Formula	Space group	Case	Functional	Remark	Result
interstitial H at the Σ3 (112)[1$\bar{1}$0] STGB in CsCl-structured NiAl	-	boundary loaded with 4.98 solute atoms per nm²	r2SCAN + Landauer transport	this method missed its lab check on pure metals' clean boundaries	additional specific resistance due to the solute 0.062 fΩ m²; AR 0.352 fΩ m²; mean electron reflectance 26.9 %; G/A (Landauer) 0.7646 ×10¹⁵ S/m²
dissociation of aqueous C$_6$H$_6$NO$_2$⁺ into H⁺ and C$_6$H$_5$NO$_2$	-	ligand, in any protonation state: picolinate	DLPNO-CCSD(T)/CBS//B3LYP-D4 plus ωB97M-V/SMD solvation with no outer waters and a literature proton hydration energy	the same calculation in ωB97M-V/SMD missed its lab check; the method's mean absolute error on like measurements is 3.2 log units	acidity constant pK_a at 25 °C -0.1
CH$_3$/Al$_3$Ta(110) adlayer system with Al termination	-	simulation cell of 1.4 nm² in the surface plane	optB88-vdW//rev-vdW-DF2	not checked against measurements; the surface itself rearranges; at best metastable in rev-vdW-DF2	adsorption energy per adsorbate averaged over the adlayer, 10.0 per square nanometre, negative if bound -1.68 eV
gaseous Zn(allyl)Me	-	name: (allyl)(methyl)zinc	ωB97M-V//ωB97X-D3(BJ)	the ion is at best metastable	Zn 4s character of the added electron's orbital in the geometry-optimised anion 33 %; C 2p character of the added electron's orbital in the geometry-optimised anion 17 %; C 2s character of the added electron's orbital in the geometry-optimised anion 6 %; proportion of the added electron's orbital lying outside the occupied shells of the free atoms at the optimized anion geometry 42 %; rms radius of the added electron's orbital at the anion equilibrium geometry 2.9 Å
gas-phase dissociative electron attachment e⁻ + TiCl(OMe)2 → TiCl(OMe)⁻ + OCH3	-	-	ωB97M-V//ωB97X-D3(BJ)	not checked against measurements; unsure, as CCSD(T) disagrees	thermochemical threshold E$_{th}$(0 K) 3.55 eV
Y$_5$Ir$_3$	P6$_3$/mcm	r2SCAN-relaxed structure	HSE06 + Boltzmann transport with a constant relaxation time	the same calculation in r2SCAN missed its lab check on Hall coefficients for a constant mean free path; the structure isn't fully relaxed; the mean Hall coefficient's sign depends on the scattering that is assumed	ordinary Hall effect (OHE) coefficient in a weak a-axis magnetic field at 295 K (negative for electrons) 0.977 ×10⁻¹⁰ m³/C; weak-field ordinary Hall constant at 295 K for a c-axis field (positive if hole-like) -2.14 ×10⁻¹⁰ m³/C; ordinary Hall effect (OHE) coefficient averaged over orientations at 295 K (weak field, negative for electrons) -0.063 ×10⁻¹⁰ m³/C
beta-Si$_3$N$_4$	-	magnesium-for-silicon substitution next to the nitrogen vacancy (MgSi–VN), energetically preferred configuration in each charge state	DFT-r2SCAN	not checked against measurements	relaxation volume of the defect with charge -1, electron chemical potential at the VBM 3.5 Å^3; Ω$_{rel}$ for q = -1 with E$_F$ at the conduction-band minimum 1.2 Å^3; dE_f/dε_∥ ((001) biaxial strain, tension positive, charge state -1, E$_F$ = E$_{VBM}$) -10 meV/%; lowest slope of formation energy vs. tensile strain among defect orientations, uniaxial stress along [100], charge -1, Fermi level at the valence band maximum -62 meV/%; max ∂E$_{form}$/∂ε for [100] uniaxial stress, tension positive, maximum taken over orientations, charge state q = -1, ε$_F$ = VBM 33 meV/%
indium gallium oxide (amorphous, 1 In per 2 Ga)	-	O atom (bonded to 3 Ga; 2.69 Å from the defect) at an O vacancy holding one H (charge +1; as H on metal; the missing O was bonded to 2 In and 1 Ga; nearest metals Ga at 1.9 Å, In at 2.2 Å, In at 2.4 Å, Ga at 3.0 Å and Ga at 3.4 Å)	DFT-r2SCAN	such values missed their lab check; a learned potential made the glass	oxygen-17 quadrupolar coupling C_Q 6.34 MHz; quadrupolar asymmetry 0.15
α-cristobalite SiO2(101) with 4.9 single silanols per nm²	-	reaction O-Zr(NEtMe)3* + NH3 → O-Zr(NH2)(NEtMe)2* + HNEtMe (co-reactant's ligand exchange; following O-H* + Zr(NEtMe)4 → O-Zr(NEtMe)3* + HNEtMe; the grafted Zr is bonded to one O and one OH of the surface), 1.63 nm² cell	transition-state theory on ωB97M-V//r2SCAN+rVV10	r2SCAN+rVV10 missed its lab check on barriers; a lower path may exist; the products lie above the transition state	base-10 logarithm of the rate constant (s⁻¹) at 300 °C, with the adsorbed state as the initial state 7.7; base-10 logarithm of the rate constant (s⁻¹) at 400 °C, with the adsorbed state as the initial state 8.4
gaseous Sn(OH)⁺	-	singlet, cation of: hydroxotin	ωB97X-D3(BJ)	-	E$_{ZPE}$ 0.302 eV
the gas-phase reaction AlH(CH3)I → AlHI + CH3	-	-	a collision-limit estimate on PBE0-D3(BJ) with Lindemann falloff	not checked against measurements	log k upper limit (base 10, k in s⁻¹) at 300 °C and 100 Pa N$_2$ -12.9
zinc blende Ge$_{0.5}$Si$_{0.5}$	-	interstitial sodium atom (Na$_{i}$), ordered structure, +1 charge state, defect concentration 1×10²⁰ cm⁻³, electron-phonon scattering neglected	r2SCAN + T-matrix and Boltzmann transport	this method missed its lab check on dopants that give free carriers; the real, disordered material conducts heat much less well	average phonon-defect scattering rate at 0.5 THz 0.0037 ns⁻¹; average phonon-defect scattering rate at 1 THz 0.065 ns⁻¹; average phonon-defect scattering rate at 1.5 THz 0.39 ns⁻¹; average phonon-defect scattering rate at 2 THz 1.7 ns⁻¹; average phonon-defect scattering rate at 3 THz 32 ns⁻¹; average phonon-defect scattering rate at 4 THz 67 ns⁻¹
wurtzite InN	-	interstitial copper atom (Cu$_{i}$)	HSE06 + a hydrogenic model with r2SCAN's band mass	an unsure finite-size correction; a lower state may be missing; less sure for a partly filled d or f shell; this method missed its lab check	charge-state transition level (+/0) referenced to the VBM 0.68 eV; charge-state transition level (+/0) under the CBM 0.00 eV
HfN	Fm$\bar{3}$m	silver diffusion by exchange with a vacancy, Hf-substitutional, in a pair with V_Hf, rich limits at Δμ$_i$ = 0 or zero vacancy formation energy, whichever is reached first, without other compounds	PBEsol on r2SCAN geometries	the same calculation in r2SCAN missed its lab check; diffusion in real samples may be far faster	activation energy for diffusion including vacancy formation in the hafnium-rich limit 5.55 eV; activation energy for diffusion including vacancy formation in the nitrogen-rich limit 3.65 eV
amorphous Hf2Si2O5N2	-	reaction Hf-N + H2O → Hf-OH + H-N of one molecule with one Hf-N bond, at one 2.08 Å bond picked as typical, with the attacked Hf bonded to 5 O and 2 N, and the leaving N to 1 Si and 2 Hf at angles of 106° and 122° to the bond	rev-vdW-DF2 on r2SCAN+rVV10 geometries	not checked against measurements; a learned potential made the glass; other bonds change too; the search is unsure in glasses with a metal	insertion energy of the intact molecule from the gas phase to a site beside the bond in the empty glass -0.68 eV
amorphous InGaZnO4 of low density (5.24 g/cm³)	-	O atom (bonded to 3 In and 1 Zn at 2.03 to 2.26 Å), defect-free, quenched sample 5	HSE06 on r2SCAN geometries	such values missed their lab check; a learned potential made the glass	oxygen-17 quadrupolar coupling C_Q -2.72 MHz